Calculated properties

At the hybrid DFT (HSE06) level, Ba4TiTe2O12 (R-3m) shows a calculated least direct gap of 4.17 eV and a calculated band gap with spin-orbit coupling of 4.17 eV.
At the DFT (r2SCAN) level, nickel iridium oxide (Ni$_{3}$IrO$_{8}$) (P2/m) shows a volume of 9.3 Å³/atom.
At the DFT (r2SCAN) level, a (01$\bar{1}$) slab of LaAgBi$_{10}$Ta$_{4}$O$_{28}$ (P1) shows a surface energy of 0.67 J/m2.
At the DFT (PBEsol) level, titanium vanadium cobalt oxide (Ti$_{3}$VCo$_{2}$O) (Fd$\bar{3}$m) shows a density of 6.54 g/cm³, an energy above competing phases of -47 meV/atom and a states at Fermi level of 1.29 per eV per atom.
At the DFT (r2SCAN) level, rubidium aluminum oxide (Rb$_{3}$AlO$_{3}$) (C2/m) shows a bulk modulus of 42 GPa.
According to G0W0@r2SCAN, before the exciton, MgGa$_{2}$SiP$_{4}$ (I$\bar{4}$) has a calculated band gap by G0W0, before the exciton of 2.27 eV.
At the DFT (r2SCAN) level, actinium oxide (Ac$_{3}$O$_{4}$) (P$\bar{3}$m1) shows a density of 8.72 g/cm³, an energy above competing phases of 15 meV/atom, a cohesive energy of 6.55 eV/atom and a states at Fermi level of 0.07 per eV per atom.
According to DFT (r2SCAN), a (10$\bar{1}$0) slab of niobium rhenium nitride (NbRe$_{2}$N$_{2}$) (P6$_{3}$/mmc) has a surface energy of 2.80 J/m2.
According to DFT (r2SCAN), vanadium oxide (V$_{13}$O$_{16}$) (I$\bar{4}$3m) has a density of 5.16 g/cm³, a cohesive energy of 6.14 eV/atom and a states at Fermi level of 0.272 per eV per atom.
According to hybrid DFT (HSE06), Mg21Ti6O26 (Fm-3m) has a calculated least direct gap of 1.28 eV.
According to DFT (r2SCAN), the (111) surface of TbCu4Ag (F-43m) has a surface energy of 1.51 J/m2.
According to DFT (r2SCAN), the (0001) surface of CaCoZr2O6 (R-3) (on: cation) has an adsorption energy of O on a metal or metalloid ion of 2.40 eV.
At the HSE06+D3 level, NbMo$_{2}$O$_{8}$F (Cc) shows a net magnetic moment of 0.00 μB/atom.
According to DFT (r2SCAN), cerium hafnium nitride (Ce$_{2}$Hf$_{5}$N$_{9}$) (C2/m) has a volume of 12.8 Å³/atom.
At the hybrid DFT (HSE06) level, Mg2AlGe2P5 (P21) shows a calculated least direct gap of 2.21 eV and a calculated band gap with spin-orbit coupling of 2.10 eV.
At the DFT (r2SCAN) level, TiV$_{5}$W$_{3}$Ag intermetallic (Pmma) shows a density of 10.83 g/cm³, an energy above competing phases of 19 meV/atom, a cohesive energy of 5.53 eV/atom and a states at Fermi level of 0.99 per eV per atom.
At the DFT (r2SCAN) level, CaPd$_{9}$Hg$_{2}$ intermetallic (I4/mmm) shows a formation energy of -0.28 eV/atom.
At the r2SCAN, against HSE06's band edges level, interstitial H in Y2CF2 (P-3m1) shows a defect's donor level, below the conduction-band bottom of 0.33 eV, a defect's acceptor level, above the valence-band top of 1.62 eV, a defect's deepest level, from the nearer band edge of 0.33 eV and a formation energy of interstitial H⁺ at the valence-band top of -0.70 eV.
According to r2SCAN+rVV10, lithium gadolinium nitride (Li$_{3}$GdN$_{2}$) (Ia$\bar{3}$) has a bulk modulus of 84 GPa.
At the DFT (r2SCAN) level, KNb$_{4}$Si$_{8}$N$_{16}$ (P$\bar{6}$m2) shows a calculated band gap of 0.21 eV.
At the DFT (PBEsol) level, Mg$_{3}$Pt$_{6}$HgGa$_{2}$ intermetallic (I4/mmm) shows a volume of 15.3 Å³/atom.
According to r2SCAN+U+rVV10, SrCaCuO2I2 (P4nc) has a barrier to sliding of 0.32 meV/Å² and a barrier to sliding, at the harder gap if there are two of 0.32 meV/Å².
According to r2SCAN+rVV10, triclinic TcSn$_{30}$TlSe$_{32}$ (#1) has a largest atomic moment of 2.64 μB, a magnetisation of 0.00 T and a lead of parallel spins over the best other order of -5 meV per magnetic atom.
At the r2SCAN+rVV10 level, a (010) slab of LiRh$_{4}$In$_{5}$ intermetallic (C2/m) shows a surface energy of 1.35 J/m2.